| crystal | space group | system | functional | remark | ⁴⁵Sc quadrupolar coupling constant CQ [MHz] |
|---|---|---|---|---|---|
| 4H-SiC | P63mc | P on C's site next to Sc on Si's site, 4H polytype, charge +1, spin 1/2, on the quasi-cubic site of C and the quasi-cubic site of Si, about Cs symmetry, nucleus: Sc with 4 C at 2.07 to 2.37 Å and 1 P at 2.43 Å, part of the defect, 2.14 Å from the atom with the most spin | r²SCAN on HSE06 geometries | not checked against measurements | 14.3 |